compound  space group  method  free path beyond which half of the heat is carried at 300 K by the Boltzmann equation in r2SCAN [nm]  share of the heat-carrying phonons' scattering that is by four-phonon collisions at 300 K by the Boltzmann equation in r2SCAN [%]
La<sub>2</sub>W<sub>3</sub>O<sub>12</sub>  C2/c  r²SCAN  18.9  10.2
SmMnSbO  P4/nmm  r²SCAN  22.8  8.5
Eu<sub>2</sub>HoTaO<sub>6</sub>  P2<sub>1</sub>/c  r²SCAN  41.0  7.0